Calculated properties

GaLa3O (R-3m, no. 166), N_O, 1 in 7 by DFT-PBEsol => density of states within about 0.4 eV of the Fermi level 0.664 states/eV per atom
Al12Mn (Im-3, no. 204), In_Al, 1 in 24 by OFR2 => density of states within about 0.4 eV of the Fermi level 0.312 states/eV per atom
Ni5Si (Pmmn), neutral Ni vacancy (site 2 of 3), 24-atom cell by DFT-r2SCAN => density of states within about 0.4 eV of the Fermi level 0.941 states/eV per atom, spin polarisation near the Fermi level -39.16 %, largest spin moment on one atom 0.454 μB
Sr2Zn2HgAl (P-6m2) by DFT-PBEsol => density of states within about 0.4 eV of the Fermi level 0.624 states/eV per atom
GaMn2 (I4/mmm, no. 139) by WC => density of states within about 0.4 eV of the Fermi level 0.935 states/eV per atom
WVAs8 (C2, no. 5) by DFT-HSE06 => density of states within about 0.4 eV of the Fermi level 0.267 states/eV per atom
Rh3BaGe2 (Imma, no. 74), As_Ge, 1 in 12 by DFT-r2SCAN => density of states within about 0.4 eV of the Fermi level 0.362 states/eV per atom
AlCo2Si2 (P-3m1, no. 164), Sb_Si, 1 in 18 by DFT-HSE06 => density of states within about 0.4 eV of the Fermi level 0.221 states/eV per atom
MoNbB2 (Amm2, no. 38), Ta_Nb, 1 in 7 by BEEF-vdW => density of states within about 0.4 eV of the Fermi level 0.384 states/eV per atom
Ga4Cu7Au3 (P-1, no. 2) by r²SCAN+rVV10 => density of states within about 0.4 eV of the Fermi level 0.284 states/eV per atom
UBiTe (P4/nmm), neutral U vacancy, 24-atom cell by DFT-r2SCAN => density of states within about 0.4 eV of the Fermi level 0.970 states/eV per atom, spin polarisation near the Fermi level 80.01 %, net spin moment of the cell 17.79 μB, largest spin moment on one atom 2.580 μB
HfCo2Si2 (I4/mmm, no. 139), In_Hf, 1 in 5 by HSE12s => density of states within about 0.4 eV of the Fermi level 0.263 states/eV per atom
In3Te (R-3m, no. 166), C_i^0, 28-atom cell by r²SCAN+rVV10+SOC => density of states within about 0.4 eV of the Fermi level 0.358 states/eV per atom
AgS2 (Pa-3) by DFT-HSE06 => density of states within about 0.4 eV of the Fermi level 0.376 states/eV per atom
Mn4Ni3Co (Im-3m, no. 229) by AM05 => density of states within about 0.4 eV of the Fermi level 0.672 states/eV per atom, spin polarisation near the Fermi level -5.36 %, largest spin moment on one atom 3.318 μB
Al3CuCo2 (P4/mmm, no. 123) by DFT-PBEsol => density of states within about 0.4 eV of the Fermi level 0.412 states/eV per atom
AuZr4C2As (P-6m2, no. 187), Mo_Zr (site 2 of 2), 1 in 16 by DFT-r2SCAN => density of states within about 0.4 eV of the Fermi level 0.490 states/eV per atom
Ni2LaGeN (C2/c, no. 15), v_Ni^0, 30-atom cell by HSE12s => density of states within about 0.4 eV of the Fermi level 0.376 states/eV per atom
SrPt3Al2 (P6/mmm), Si substituting for Al, 25% Si by DFT-PBEsol (remark: doubtful) => density of states within about 0.4 eV of the Fermi level 0.312 states/eV per atom
Co3Si (P63/mmc, no. 194) by r²SCAN+rVV10 => density of states within about 0.4 eV of the Fermi level 1.049 states/eV per atom
L12 Ni3Si, Ir_Si, 1 in 8 by DFT-r2SCAN => density of states within about 0.4 eV of the Fermi level 0.860 states/eV per atom
Ta7Cr (R-3m), neutral B interstitial, 32-atom cell by DFT-HSE06 => density of states within about 0.4 eV of the Fermi level 0.892 states/eV per atom
CoHf6Se2 (P31m, no. 157), Te_Se, 1 in 6 by r²SCAN+rVV10 => density of states within about 0.4 eV of the Fermi level 0.542 states/eV per atom
Cr3C2 (Cmcm, no. 63) by AM05 => density of states within about 0.4 eV of the Fermi level 0.783 states/eV per atom